First-principles data

When an isolated pair of neutral Si and Os atoms (lowest electronic state found, relative to the separate atoms) is calculated with scalar-relativistic ωB97M-V (remark: not checked against measurements), the V(r = 0.6 Å) is 830.1 eV, the V(r = 0.7 Å) is 490.0 eV and the V(r = 0.8 Å) is 301.2 eV. When an isolated Ca⁰–Ca⁰ atom pair (lowest electronic state found, relative to the separate atoms) is calculated with scalar-relativistic Hartree-Fock (remark: not checked against measurements), the V(r = 3 Å) is 0.923 eV, the V(r = 3.25 Å) is 0.592 eV, the V(r = 3.5 Å) is 0.354 eV and the V(r = 3.75 Å) is 0.139 eV. When an isolated pair of neutral C and O atoms (lowest electronic state found, relative to the separate atoms) is calculated with scalar-relativistic MP2 (remark: not checked against measurements), the V(r = 0.6 Å) is 62.88 eV, the V(r = 0.7 Å) is 23.80 eV, the V(r = 0.8 Å) is 3.808 eV, the V(r = 0.9 Å) is -5.934 eV and the V(r = 1 Å) is -10.19 eV. When a single gas-phase pair of neutral He and V atoms (lowest electronic state found, relative to the separate atoms) is calculated with scalar-relativistic MP2 (remark: not checked against measurements), the V(r = 0.7 Å) is 47.49 eV, the V(r = 0.8 Å) is 30.64 eV, the V(r = 0.9 Å) is 19.82 eV, the V(r = 1 Å) is 12.75 eV, the V(r = 1.1 Å) is 8.116 eV and the V(r = 1.2 Å) is 5.040 eV. When a single gas-phase pair of neutral Be and Co atoms (lowest electronic state found, relative to the separate atoms) is calculated with scalar-relativistic Hartree-Fock (remark: not checked against measurements), the V(r = 0.1 Å) is 7794.6 eV, the V(r = 0.125 Å) is 5452.2 eV, the V(r = 0.15 Å) is 3993.0 eV, the V(r = 0.2 Å) is 2307.3 eV, the V(r = 0.25 Å) is 1419.7 eV and the V(r = 0.3 Å) is 920.4 eV. When a single gas-phase pair of neutral In and Ir atoms (lowest electronic state found, relative to the separate atoms) is calculated with scalar-relativistic MP2 (remark: not checked against measurements), the V(r = 0.9 Å) is 465.1 eV and the V(r = 1 Å) is 293.5 eV. When an isolated pair of neutral As and Ag atoms (lowest electronic state found, relative to the separate atoms) is calculated with scalar-relativistic ωB97M-V (remark: not checked against measurements), the V(r = 0.3 Å) is 9532.2 eV, the V(r = 0.4 Å) is 4490.9 eV, the V(r = 0.45 Å) is 3211.2 eV, the V(r = 0.5 Å) is 2282.1 eV, the V(r = 0.6 Å) is 1235.2 eV and the V(r = 0.7 Å) is 728.2 eV. When a single gas-phase pair of neutral Ca and Se atoms (lowest electronic state found, relative to the separate atoms) is calculated with scalar-relativistic PBE0 (remark: not checked against measurements), the V(r = 0.25 Å) is 7491.3 eV, the V(r = 0.3 Å) is 4870.6 eV, the V(r = 0.35 Å) is 3354.0 eV, the V(r = 0.4 Å) is 2411.8 eV, the V(r = 0.45 Å) is 1727.6 eV and the V(r = 0.5 Å) is 1240.4 eV. When a single gas-phase pair of neutral Ta and Bi atoms (lowest electronic state found, relative to the separate atoms) is calculated with scalar-relativistic Hartree-Fock (remark: not checked against measurements), the V(r = 0.45 Å) is 7977.6 eV, the V(r = 0.5 Å) is 5544.5 eV, the V(r = 0.6 Å) is 2862.2 eV, the V(r = 0.7 Å) is 1597.4 eV, the V(r = 0.8 Å) is 934.2 eV and the V(r = 0.9 Å) is 568.4 eV. When a single gas-phase pair of neutral Ge and Br atoms (lowest electronic state found, relative to the separate atoms) is calculated with scalar-relativistic MP2 (remark: not checked against measurements), the V(r = 0.25 Å) is 11332.3 eV, the V(r = 0.6 Å) is 1016.3 eV, the V(r = 0.7 Å) is 567.4 eV, the V(r = 0.8 Å) is 325.1 eV, the V(r = 0.9 Å) is 196.7 eV and the V(r = 1 Å) is 124.3 eV. We ran scalar-relativistic LDA on an isolated Rb⁰–Rb⁰ atom pair (lowest electronic state found, relative to the separate atoms) (remark: not checked against measurements) and found that its V(r = 0.7 Å) is 685.7 eV, its V(r = 0.8 Å) is 432.5 eV, its V(r = 0.9 Å) is 287.2 eV, its V(r = 1 Å) is 196.1 eV, its V(r = 1.1 Å) is 136.0 eV and its V(r = 1.2 Å) is 96.12 eV. When an isolated pair of neutral Rh and Pb atoms (lowest electronic state found, relative to the separate atoms) is calculated with scalar-relativistic MP2 (remark: not checked against measurements; lacks spin-orbit coupling, which matters here), the V(r = 1.1 Å) is 198.3 eV, the V(r = 1.2 Å) is 129.0 eV, the V(r = 1.3 Å) is 83.74 eV, the V(r = 1.4 Å) is 53.38 eV, the V(r = 1.5 Å) is 32.86 eV and the V(r = 1.6 Å) is 18.79 eV. When a single gas-phase pair of neutral Kr and W atoms (lowest electronic state found, relative to the separate atoms) is calculated with scalar-relativistic Hartree-Fock (remark: not checked against measurements), the V(r = 0.8 Å) is 561.3 eV, the V(r = 0.9 Å) is 353.0 eV and the V(r = 1 Å) is 228.2 eV. When a single gas-phase pair of neutral Mg and Ta atoms (lowest electronic state found, relative to the separate atoms) is calculated with scalar-relativistic CCSD(T) (remark: not checked against measurements; lacks spin-orbit coupling, which matters here; less sure, as one determinant describes the pair poorly), the V(r = 2.2 Å) is 1.329 eV. We ran scalar-relativistic Hartree-Fock on a single gas-phase pair of neutral Mo and Au atoms (lowest electronic state found, relative to the separate atoms) (remark: not checked against measurements) and found that its V(r = 0.8 Å) is 708.4 eV, its V(r = 0.9 Å) is 425.6 eV, its V(r = 1 Å) is 261.6 eV, its V(r = 1.1 Å) is 164.6 eV, its V(r = 1.2 Å) is 105.8 eV and its V(r = 1.3 Å) is 69.41 eV. We ran scalar-relativistic CCSD(T) on an isolated pair of neutral Zr and Nb atoms (lowest electronic state found, relative to the separate atoms) (remark: not checked against measurements) and found that its V(r = 1.8 Å) is -1.228 eV. When a single gas-phase pair of neutral Rh and Cs atoms (lowest electronic state found, relative to the separate atoms) is calculated with scalar-relativistic Hartree-Fock (remark: not checked against measurements), the V(r = 0.8 Å) is 693.4 eV, the V(r = 0.9 Å) is 444.7 eV, the V(r = 1 Å) is 284.5 eV, the V(r = 1.1 Å) is 180.6 eV, the V(r = 1.2 Å) is 115.0 eV and the V(r = 1.3 Å) is 73.74 eV. We ran scalar-relativistic CCSD(T) on a single gas-phase pair of neutral Pd and Ta atoms (lowest electronic state found, relative to the separate atoms) (remark: not checked against measurements; lacks spin-orbit coupling, which matters here; less sure, as one determinant describes the pair poorly) and found that its V(r = 2 Å) is -1.926 eV and its V(r = 2.2 Å) is -2.647 eV. When a single gas-phase pair of neutral Os and Bi atoms (lowest electronic state found, relative to the separate atoms) is calculated with scalar-relativistic PBE0 (remark: not checked against measurements; lacks spin-orbit coupling, which matters here), the V(r = 1.2 Å) is 157.1 eV, the V(r = 1.3 Å) is 102.7 eV, the V(r = 1.4 Å) is 67.04 eV, the V(r = 1.5 Å) is 43.28 eV, the V(r = 1.6 Å) is 27.74 eV and the V(r = 1.8 Å) is 9.271 eV. When an isolated pair of neutral Ru and Pd atoms (lowest electronic state found, relative to the separate atoms) is calculated with scalar-relativistic MP2 (remark: not checked against measurements; less sure, as one determinant describes the pair poorly), the V(r = 1.5 Å) is 15.70 eV, the V(r = 1.8 Å) is 1.744 eV, the V(r = 2 Å) is -0.808 eV and the V(r = 2.2 Å) is -1.523 eV. When a single gas-phase pair of neutral Ar and W atoms (lowest electronic state found, relative to the separate atoms) is calculated with scalar-relativistic MP2 (remark: not checked against measurements; lacks spin-orbit coupling, which matters here), the V(r = 1.6 Å) is 12.19 eV, the V(r = 1.8 Å) is 5.542 eV, the V(r = 2 Å) is 2.797 eV, the V(r = 2.2 Å) is 1.482 eV, the V(r = 2.4 Å) is 0.755 eV and the V(r = 2.6 Å) is 0.394 eV. When an isolated pair of neutral Mg and Rb atoms (lowest electronic state found, relative to the separate atoms) is calculated with scalar-relativistic CCSD(T) (remark: not checked against measurements), the V(r = 3.5 Å) is 0.088 eV. We ran scalar-relativistic LDA on a single gas-phase pair of neutral K and In atoms (lowest electronic state found, relative to the separate atoms) (remark: not checked against measurements) and found that its V(r = 0.6 Å) is 965.9 eV, its V(r = 0.7 Å) is 565.2 eV, its V(r = 0.8 Å) is 342.0 eV, its V(r = 0.9 Å) is 217.5 eV, its V(r = 1 Å) is 144.0 eV and its V(r = 1.1 Å) is 97.69 eV. We ran scalar-relativistic r2SCAN on a single gas-phase pair of neutral Ti and Hg atoms (lowest electronic state found, relative to the separate atoms) (remark: not checked against measurements) and found that its V(r = 0.3 Å) is 9868.0 eV, its V(r = 0.35 Å) is 6607.5 eV, its V(r = 0.4 Å) is 4528.3 eV, its V(r = 0.45 Å) is 3191.8 eV, its V(r = 0.5 Å) is 2316.9 eV and its V(r = 0.6 Å) is 1294.7 eV.